Simulation summary

SrCa2Zn2Si2 (space group R-3m, rhombohedral), Sr_Ca^0 center, 28-site supercell, all Δμ = 0 relative to the elemental phases | PET-OMat-S (machine-learned potential) | E_f 0.04 eV